DFT results

When the Σ21 (111) twist grain boundary in diamond-cubic Si is calculated with r²SCAN (remark: from thin grains and few k-points, so it can be tenths of an eV off), the highest occupied eigenvalue relative to the bulk VBM is 0.01 eV and the lowest unoccupied state energy referenced to the bulk conduction-band minimum is 0.21 eV.